DFT results

DD-r²SCANH with spin-orbit coupling predicts that Ca3WO6 (space group P21/c) has a DD-r²SCANH Eg(min. direct) − Eg(fundamental) of 0.17 eV.
DD-r²SCANH with spin-orbit coupling gives PbLaCuS3 (space group Cmcm) a DD-r²SCANH Eg(min. direct) − Eg(fundamental) of 0.13 eV.
DD-r²SCANH with spin-orbit coupling gives strontium magnesium fluoride (space group #36) a DD-r²SCANH Eg(min. direct) − Eg(fundamental) of 0.00 eV.
DD-r²SCANH with spin-orbit coupling predicts that lutetium silver scandium oxide (LuAg2ScO4) (space group #10) has a DD-r²SCANH Eg(min. direct) − Eg(fundamental) of 0.30 eV.